compound	symmetry	theory	remark	result	expt.
triclinic MnMg4N4	P-1	DFT-r2SCAN	-	pressure derivative of the band gap 3.4 meV/GPa; calculated slope of E_g versus the natural logarithm of volume -0.45 eV; calculated direct-gap volume deformation potential a_V 0.15 eV; d ln M/d ln V 0.39; B 132 GPa	-
C9H10NO9Tb	P-1	r2SCAN+rVV10	4f levels left out	pressure derivative of the band gap -91.4 meV/GPa; calculated slope of E_g versus the natural logarithm of volume 1.53 eV; calculated direct-gap volume deformation potential a_V 1.26 eV; B 16.7 GPa	-
Ca2ZnSbAs	P21/m	r2SCAN+rVV10	-	pressure derivative of the band gap -43.6 meV/GPa; calculated slope of E_g versus the natural logarithm of volume 1.47 eV; calculated direct-gap volume deformation potential a_V 2.58 eV; B 33.7 GPa	-
monoclinic C8H22I4N2Pb	P2_1/c	r2SCAN+rVV10	-	pressure derivative of the band gap -46.1 meV/GPa; calculated slope of E_g versus the natural logarithm of volume 0.55 eV; calculated direct-gap volume deformation potential a_V 0.55 eV; B 12.0 GPa	-
monoclinic Al2SrTeO6	C2/c	DFT-r2SCAN	-	pressure derivative of the band gap 10.6 meV/GPa; calculated slope of E_g versus the natural logarithm of volume -0.75 eV; calculated direct-gap volume deformation potential a_V -0.78 eV; B 70.9 GPa	-
YSi3N5	P212121	DFT-r2SCAN	-	pressure derivative of the band gap 18.4 meV/GPa; calculated slope of E_g versus the natural logarithm of volume -3.08 eV; calculated direct-gap volume deformation potential a_V -3.10 eV; B 168 GPa	-
KLiNd2Mo4O16	C2/c	DFT-r2SCAN	4f levels left out	pressure derivative of the band gap -45.2 meV/GPa; calculated slope of E_g versus the natural logarithm of volume 2.08 eV; calculated direct-gap volume deformation potential a_V 1.43 eV; B 46.0 GPa	-
cubic Sc2Zn5Ba3O11	F-43m	DFT-r2SCAN	-	pressure derivative of the band gap 15.7 meV/GPa; calculated slope of E_g versus the natural logarithm of volume -1.80 eV; calculated direct-gap volume deformation potential a_V -1.80 eV; B 114 GPa	-
monoclinic Ag2SrSiSe2S2	C2	DFT-r2SCAN	-	pressure derivative of the band gap -29.3 meV/GPa; calculated slope of E_g versus the natural logarithm of volume 1.26 eV; calculated direct-gap volume deformation potential a_V 1.97 eV; B 43.0 GPa	-
monoclinic Cu5Ba2F14	C2/c	DFT-r2SCAN	-	pressure derivative of the band gap 5.3 meV/GPa; calculated slope of E_g versus the natural logarithm of volume -0.32 eV; calculated direct-gap volume deformation potential a_V -0.40 eV; d ln M/d ln V 0.02; B 59.9 GPa	-
Cu6WSiS8	P63mc	DFT-r2SCAN	-	pressure derivative of the band gap -14.2 meV/GPa; calculated slope of E_g versus the natural logarithm of volume 0.97 eV; B 68.0 GPa	-
triclinic C11H12ClO4P	P-1	r2SCAN+rVV10	-	pressure derivative of the band gap -75.0 meV/GPa; calculated slope of E_g versus the natural logarithm of volume 0.95 eV; calculated direct-gap volume deformation potential a_V 0.92 eV; B 12.7 GPa	-
tetragonal VNbSr2O6	I4/m	r2SCAN+U	-	pressure derivative of the band gap -15.8 meV/GPa; calculated slope of E_g versus the natural logarithm of volume 2.70 eV; calculated direct-gap volume deformation potential a_V 2.05 eV; d ln M/d ln V 0.37; B 170 GPa	-
tetragonal Ni2ZnO4	I4_1/a	r2SCAN+U	-	pressure derivative of the band gap 4.2 meV/GPa; calculated slope of E_g versus the natural logarithm of volume -0.80 eV; calculated direct-gap volume deformation potential a_V -1.53 eV; d ln M/d ln V 1.18; B 190 GPa	-
orthorhombic Ba2Ge5N8	Pmn2_1	DFT-r2SCAN	-	pressure derivative of the band gap 55.1 meV/GPa; calculated slope of E_g versus the natural logarithm of volume -7.34 eV; calculated direct-gap volume deformation potential a_V -7.30 eV; B 133 GPa	-
KNbO3	Pm-3m	DFT-r2SCAN	-	pressure derivative of the band gap 12.3 meV/GPa; calculated slope of E_g versus the natural logarithm of volume -2.40 eV; calculated direct-gap volume deformation potential a_V -2.19 eV; B 195 GPa	KNbO3 (orthorhombic, Amm2): bulk modulus = 143 GPa (300 K, isothermal, Murnaghan fit to 12 GPa, high-pressure X-ray diffraction)
thortveitite-type In2Ge2O7	C2/m	DFT-r2SCAN	-	pressure derivative of the band gap 55.6 meV/GPa; calculated slope of E_g versus the natural logarithm of volume -8.15 eV; calculated direct-gap volume deformation potential a_V -8.15 eV; B 147 GPa	-
triclinic C4H10K2O12P4Zn2	P-1	r2SCAN+rVV10	-	pressure derivative of the band gap 100 meV/GPa; calculated slope of E_g versus the natural logarithm of volume -3.91 eV; calculated direct-gap volume deformation potential a_V -3.91 eV; B 39.0 GPa	-
cubic Cs2B12H12	Fm-3	DFT-r2SCAN	-	pressure derivative of the band gap 177 meV/GPa; calculated slope of E_g versus the natural logarithm of volume -1.89 eV; calculated direct-gap volume deformation potential a_V -1.93 eV; B 10.7 GPa	-
tetragonal SnIn2Te4	I-4	r2SCAN+rVV10	-	pressure derivative of the band gap -183 meV/GPa; calculated slope of E_g versus the natural logarithm of volume 2.69 eV; calculated direct-gap volume deformation potential a_V 5.87 eV; B 14.7 GPa	-
trigonal ordered Rb1.5Na0.5WO4	P-3m1	DFT-r2SCAN	-	pressure derivative of the band gap 114 meV/GPa; calculated slope of E_g versus the natural logarithm of volume -3.31 eV; calculated direct-gap volume deformation potential a_V -3.38 eV; B 29.0 GPa	-
rhombohedral La4Ge3S12	R3c	DFT-r2SCAN	-	pressure derivative of the band gap 3.8 meV/GPa; calculated slope of E_g versus the natural logarithm of volume -0.20 eV; calculated direct-gap volume deformation potential a_V -0.44 eV; B 52.3 GPa	-
monoclinic AuRbBr3	C2/m	r2SCAN+rVV10	-	pressure derivative of the band gap -291 meV/GPa; calculated slope of E_g versus the natural logarithm of volume 5.28 eV; calculated direct-gap volume deformation potential a_V 5.20 eV; B 18.1 GPa	-
monoclinic CoSr2BaF8	P2/m	r2SCAN+U	-	pressure derivative of the band gap 5.6 meV/GPa; calculated slope of E_g versus the natural logarithm of volume -0.40 eV; calculated direct-gap volume deformation potential a_V -0.40 eV; d ln M/d ln V 0.02; B 71.1 GPa	-